{"compound": "SrCa2MgF8", "space_group": "P2/m", "method": "r2SCAN", "conduction-band effective mass at 20° from the normal to the (001) plane [m_e]": 0.54, "electron effective mass at 20° from the a axis [m_e]": 0.57, "electron effective mass along b [m_e]": 0.58}
{"compound": "IrY3Si3", "space_group": "C2/m", "method": "r2SCAN", "modulus of rigidity [GPa]": 74.4, "modulus of elasticity in tension [GPa]": 182, "Poisson's ratio": 0.22, "mass density [g/cm3]": 6.38, "bulk modulus [GPa]": 108, "AU": 0.14}
{"compound": "TlCoCrSe3", "space_group": "P21/m", "method": "r2SCAN", "convex hull distance ΔE_hull [meV/atom]": 18, "cohesive energy [eV/atom]": 3.54, "mass density [g/cm3]": 6.38, "ΔHf (incl. SOC) [eV/atom]": -0.539}
{"compound": "CsTlBe2F8", "space_group": "C2/m", "method": "r2SCAN", "F 2p electron count per atom (filled states)": 5.6, "DOS-weighted average of E − E_VBM over occupied F 2p states [eV]": -1.80}
{"compound": "IrCs2BrCl5", "space_group": "I4mm", "method": "r2SCAN+rVV10", "volume per atom [A^3/atom]": 29.4}
{"compound": "triclinic CaSi2O5", "method": "r2SCAN", "splitting of the top two valence bands [eV]": 0.15}
{"compound": "Al8Mo2W", "space_group": "C2/m", "method": "r2SCAN", "nearest-neighbour bond length d(Mo–Al) [Å]": 2.54, "nearest-neighbour bond length d(W–Al) [Å]": 2.64, "shortest Al–Al distance [Å]": 2.65}
{"compound": "OsMgYb2O6", "space_group": "R-3", "method": "r2SCAN", "unsigned on-site spin magnetic moment (Yb, w/ SOC) [Bohr magnetons]": 0.48, "unsigned on-site spin magnetic moment (Os, w/ SOC) [Bohr magnetons]": 1.22}
{"compound": "Mg6InSn2", "space_group": "Immm", "method": "r2SCAN", "modulus of rigidity [GPa]": 15.5, "modulus of elasticity in tension [GPa]": 41.7, "Poisson's ratio": 0.35, "mass density [g/cm3]": 4.01, "bulk modulus [GPa]": 46.2, "AU": 0.65}
{"compound": "HfZr3Bi4", "space_group": "Pmmn", "method": "r2SCAN+rVV10", "Hf 5d electron count per atom (filled states)": 3.0, "normalized first moment of the occupied Hf 5d projected density of states about EF [eV]": -1.95, "Zr 4d electron count per atom (filled states)": 3.1, "normalized first moment of the occupied Zr 4d projected density of states about EF [eV]": -1.83, "Bi 6s electron count per atom (filled states)": 1.7, "normalized first moment of the occupied Bi 6s projected density of states about EF [eV]": -11.14}
{"compound": "Y6Ni2Bi", "space_group": "Immm", "method": "r2SCAN", "optical dielectric constant (real part, 633 nm)": 0.53, "imaginary part of the dielectric function at 633 nm": 15}
{"compound": "Ga2Au2Ca5", "space_group": "Cmce", "method": "r2SCAN", "mean net atomic charge of Ca from Bader analysis [e]": 1.35, "mean net atomic charge of Au from Bader analysis [e]": -1.72, "mean net atomic charge of Ga from Bader analysis [e]": -1.65}
{"compound": "Ti6O2N", "space_group": "Pnnm", "method": "r2SCAN", "intraband plasma frequency [eV]": 2.30, "√⟨v_F²⟩ [×10⁵ m/s]": 2.34, "ρλ [×10⁻¹⁶ Ω m²]": 22.7, "lowest Drude plasma frequency [eV]": 1.82, "highest plasma frequency ωp in any direction [eV]": 2.52, "electrical resistivity times electron mean free path (ρ·λ) for transport along the best axis [×10⁻¹⁶ Ω m²]": 17.8}
{"compound": "CuLaCaS3", "space_group": "Pnma", "method": "r2SCAN shifted to the HSE06 gap", "theoretical offset of the absorption onset above the band gap [eV]": 0.13, "direct absorption edge (α = 10 μm⁻¹) [eV]": 2.95, "direct absorption coefficient at 589 nm [per μm]": 0.00, "ideal PCE at 0.5 μm absorber thickness (direct transitions only) [%]": 11.1}
{"compound": "PaCoON", "space_group": "P4/mmm", "method": "r2SCAN", "DOS at EF with SOC [per eV per atom]": 0.59}
{"compound": "Pd3Nb2", "space_group": "I4/mmm", "method": "r2SCAN", "color coordinate L*": 83, "a*": 1, "b*": 9, "chroma C*": 9}
{"compound": "AlZnAg5", "space_group": "Cmcm", "method": "r2SCAN", "4d-projected local density of states at the Fermi level per eV per silver atom": 0.044, "3d-projected local density of states at the Fermi level per eV per zinc atom": 0.004, "3p-projected local density of states at the Fermi level per eV per aluminum atom": 0.59}
{"compound": "RbK2VO4", "space_group": "I-42m", "method": "r2SCAN", "nearest-neighbour bond length d(V–O) [Å]": 1.72, "nearest-neighbour bond length d(K–O) [Å]": 2.59, "nearest-neighbour bond length d(Rb–O) [Å]": 3.05}
{"compound": "Be2MgBaCl8", "space_group": "R-3", "method": "r2SCAN", "nearest-neighbour bond length d(Be–Cl) [Å]": 2.02, "nearest-neighbour bond length d(Mg–Cl) [Å]": 2.52, "nearest-neighbour bond length d(Ba–Cl) [Å]": 3.44}
{"compound": "InYSr2S5", "space_group": "Cmc2_1", "method": "r2SCAN", "theoretical smallest valence-to-conduction band separation at the same k-point [eV]": 2.30}
{"compound": "IrRhNiNb", "space_group": "Pmmm", "method": "r2SCAN", "interband contribution to ε2 at 3 eV": 33, "interband contribution to ε2 at 5 eV": 8.4}
{"compound": "CuCaTeO5", "space_group": "C2/c", "method": "r2SCAN+U", "Cu 3d electron count per atom (filled states)": 9.2, "DOS-weighted average of E − E_VBM over occupied Cu 3d states [eV]": -3.25, "Te 5s electron count per atom (filled states)": 0.7, "DOS-weighted average of E − E_VBM over occupied Te 5s states [eV]": -9.75, "Te 5p electron count per atom (filled states)": 1.2, "DOS-weighted average of E − E_VBM over occupied Te 5p states [eV]": -5.65}
{"compound": "PON3F2", "space_group": "P-1", "method": "r2SCAN+rVV10 shifted to the HSE06 gap", "zero-frequency electronic refractive index": 1.62, "electronic dielectric constant": 2.61, "refractive index n (λ = 589 nm)": 1.64, "long-wavelength refractive-index anisotropy": 0.433, "optical anisotropy Δn (589 nm)": 0.467, "reciprocal dispersive power": 41}
{"compound": "Li4MnSn2Se7", "space_group": "Cc", "method": "HSE06", "theoretical smallest valence-to-conduction band separation at the same k-point [eV]": 2.49, "theoretical Eg^SOC [eV]": 2.42}